Simulation summary

1. Ti-Ta compound TiTa4 in R-3m, under biaxial strain of -2.4% in the (0001) plane: r²SCAN lattice parameter a 4.549 angstrom, lattice constant c 14.56 angstrom, ρ_calc 14.73 g/cm³, average nearest-neighbor distance ⟨d_NN⟩ 2.796 angstrom, distance from tantalum to the closest atom in its first coordination shell 2.793 angstrom, longest Ta–X distance (X = first-shell neighbor) 2.956 angstrom
2. Hf-Pt compound HfPt4 in I4/m: SevenNet-l3i5 (machine-learned potential) bulk elastic modulus 216 GPa
3. Ta-Pt compound TaPt5 in C2/m: PBEsol D(E) averaged from about 0.2 eV below to about 0.2 eV above E_F 0.664 states/eV per atom
4. WOCl4 in I4: r²SCAN+rVV10 E_form -1.44 eV per atom; vs observed: formation enthalpy -671.1 kJ/mol (tetragonal, 298 K)